Simulation summary

reaction Mo(N(CH3)2)4(g) + 2 chd(g) → Mo(s) + 2 cyclo[CH2CH2CH2CH2CHCH](g) + 4 CH3NCH2(g), chd: 1,3-cyclohexadiene; CCSD(T) with measured sublimation enthalpies; heat of reaction at 298 K (ΔH) -0.40 eV
reaction Ru(EtCp)(dmpd)(g) + 28 O3(g) → Ru(s) + 14 CO2(g) + 10 H2(g) + 28 O2(g), dmpd: 2,4-dimethylpentadienyl; ωB97M-V with measured sublimation enthalpies (remark: this method missed its lab check); heat of reaction at 298 K (ΔH) -110.19 eV
reaction Rh(C2H4)2(acac)(g) + 43/2 O3(g) → Rh(s) + 7 CO2(g) + 2 CO(g) + 43/2 O2(g) + 15/2 H2O(g), acac: acetylacetonate; ωB97M(2) with measured sublimation enthalpies (remark: the same calculation in ωB97M-V missed its lab check); heat of reaction at 298 K (ΔH) -85.79 eV